Simulation summary

Task: estimate the rev-vdW-DF2 result for Si2Cl6 adsorbed on Si-terminated CoSi2(111) precovered with 3.4 acac per nm² (1.49 nm² cell, acac: acetylacetonate) (remark: the surface itself rearranges; the layer rearranges into a lower form than its reference; the layer has a lower arrangement that the search missed).
Answer: longest Cl–Si bond in the adsorbed species 2.06 angstrom and intra-adsorbate Si–Si bond length 2.35 angstrom

Q: What does rev-vdW-DF2 give for SiH₂Cl₂ on Si-terminated tetragonal WSi₂(112) with 14.5 preadsorbed O atoms per nm² (1.24 nm² surface supercell) (remark: the surface itself rearranges; it may split as it lands; the layer has a lower arrangement that the search missed; may include a further rebuilding of the surface)?
A: The longest Cl–Si bond in the adsorbed species is 2.08 angstrom and the internal Si-H bond length of the adsorbate is 1.48 angstrom.